Computed values

Crystal & Symmetry & Functional & Result \\
\hline
Ag2Zn2O5 & Pna21 & r2SCAN+rVV10 & volumetric mass density 6.86 g/cm³; energy above the convex hull of competing phases 76 meV atom⁻¹; energy of cohesion 3.42 eV atom⁻¹ \\
ZnFeAl$_2$Te$_6$ & P1 & r2SCAN+rVV10 & volumetric mass density 5.16 g/cm³; energy above the convex hull of competing phases 101 meV atom⁻¹; energy of cohesion 3.23 eV atom⁻¹ \\
KNdF$_4$ & Pnma & r2SCAN0 & volumetric mass density 4.82 g/cm³; energy above the convex hull of competing phases -41 meV atom⁻¹ \\
CoMn$_2$S$_3$ & Cmc2$_1$ & r2SCAN+rVV10 & volumetric mass density 3.67 g/cm³; energy above the convex hull of competing phases 22 meV atom⁻¹; energy of cohesion 4.40 eV atom⁻¹ \\
Mg$_3$Ti$_5$N$_4$ & P6$_3$/mmc & r2SCAN & volumetric mass density 3.91 g/cm³; energy of cohesion 5.29 eV atom⁻¹; total DOS at the Fermi energy 0.511 per eV per atom \\
Y$_3$GeTaCl$_5$ & P2$_1$/m & r2SCAN+rVV10 & volumetric mass density 4.62 g/cm³; energy above the convex hull of competing phases 144 meV atom⁻¹; energy of cohesion 5.12 eV atom⁻¹; total DOS at the Fermi energy 0.11 per eV per atom \\
TiCu3P2 & P21/m & r2SCAN+rVV10 & volumetric mass density 6.28 g/cm³; energy above the convex hull of competing phases 93 meV atom⁻¹; energy of cohesion 4.48 eV atom⁻¹; total DOS at the Fermi energy 0.38 per eV per atom \\
HfCoPdSn & F$\bar{4}$3m & r2SCAN+rVV10 & volumetric mass density 11.68 g/cm³; energy above the convex hull of competing phases 114 meV atom⁻¹; energy of cohesion 5.38 eV atom⁻¹; total DOS at the Fermi energy 0.37 per eV per atom \\
Ba$_2$RuO$_6$ & P2$_1$/c & r2SCAN & volumetric mass density 5.76 g/cm³; energy above the convex hull of competing phases 5 meV atom⁻¹; energy of cohesion 4.97 eV atom⁻¹; total DOS at the Fermi energy 0.38 per eV per atom \\
Ni$_6$MoO$_9$ & R$\bar{3}$ & r2SCAN+U & volumetric mass density 6.14 g/cm³; energy above the convex hull of competing phases 112 meV atom⁻¹ \\
Li4Cu5O10 & C2/m & r2SCAN & volumetric mass density 4.59 g/cm³; energy of cohesion 3.93 eV atom⁻¹ \\
Zr$_4$V$_3$CrAs$_4$ & Pmmm & r2SCAN & volumetric mass density 7.14 g/cm³; energy above the convex hull of competing phases 31 meV atom⁻¹; energy of cohesion 5.24 eV atom⁻¹; total DOS at the Fermi energy 0.50 per eV per atom \\